Computed values

formula	symmetry	system	method	formation enthalpy [eV]
thenardite (Na$_2$O$_4$S)	-	neutral vacancy on the sodium sublattice (V$_{\mathrm{Na}}$), relative to the pure elements, supercell of 42 atoms	DFT-r2SCAN	5.19
In$_{2}$GaAlSb$_{4}$	#160	neutral vacant Ga site (VGa), 32-atom simulation cell, with respect to the elemental phases	PET-MAD-S 1.6 (machine-learned potential)	2.39